DFT results

We ran DFT (PBE) on Sc2In2AlN5 in I4mm (+2.4% uniaxial strain along [001], other dimensions held) and found that its mean NN distance is 2.173 Å, its shortest bond length from N to its first coordination sphere is 2.057 Å and its first-shell N bond distance (max.) is 2.714 Å.